## Sr3Rh2Sb3 (Cmcm, orthorhombic)
r²SCAN+rVV10 results
Rh–Sb nearest-neighbor distance: 2.63 Å
Sr–Sb nearest-neighbor distance: 3.26 Å